DFT results

At the r2SCAN level, In2AsP (space group P4/mmm) (1 + 1 superlattice) shows a mean atomic volume of 22 Å^3/atom.

At the PBEsol level, Ca<sub>2</sub>LaGeN (space group P4/mmm) shows a C33 of 160.8 GPa, a C44 of 48.91 GPa, an isotropic Poisson ratio (VRH) of 0.192, a longitudinal sound velocity v<sub>l</sub> (polycrystalline) of 5.606 km/s, a transverse wave speed c<sub>T</sub> in a polycrystalline solid of 3.461 km/s and a Θ<sub>D</sub> (elastic) of 402.6 K.